Within PBE+D3(BJ), a sheet of Ni₂STe (R3m) (layer number N = 1) (remark: doubtful) is found to have an E_vac − EF of 5.08 eV.
The (010) surface of Pt2GeSi (Pmc21) (12.0 Å film) was studied in DFT-PBEsol, where its E_vac − EF equals 4.70 eV.
Within r²SCAN+rVV10, a Sc dopant on a Ti site (Sc(Ti)) in a sheet of S₈SnTi₃ (site fraction 1/9) is found to have an E_vac − EF of 6.68 eV.
The (001) surface of V2Cl (C222) (17.2 Å film) was studied in DFT (LDA), where its E_vac − EF equals 4.88 eV.
The (10-10) facet of N₂NbTa (P-3m1) (5.0 Å thick) was studied in DFT-PBEsol, where its E_vac − EF equals 4.45 eV.
A (10-10) film of PbPt (roughly 11 Å in thickness, outermost Pb sites occupied by Bi) was studied in rVV10, where its E_vac − EF equals 4.40 eV.
Within DFT-PBE, the (10-10) facet of MoN₂Ta (P-3m1) (7.4 Å thick) is found to have an E_vac − EF of 4.36 eV.
A sheet of TaTe2 (P63mc) (2 layers) was studied in DFT (LDA), where its E_vac − EF equals 5.20 eV.
Within DFT-PBEsol, the (010) facet of AsB₂N (C2/m) (4.0 Å thick) is found to have an E_vac − EF of 4.75 eV.
A (110) film of BrCaPSr (slab thickness of about 9 Å, indexed in the ordered cell, Ca atoms nearest the surface replaced with Mg) was studied in DFT-r2SCAN, where its E_vac − EF equals 3.78 eV.
Within DFT-PBEsol, the (10-10) facet of hcp Ni (P6₃/mmc) (4.2 Å thick) is found to have an E_vac − EF of 5.12 eV. In experiments on Ni (Fm-3m), the work function is 5.04 eV.
The (100) facet of Cu₂Ge₂La (I4/mmm) (4.2 Å thick) was studied in DFT-PBEsol, where its E_vac − EF equals 3.96 eV.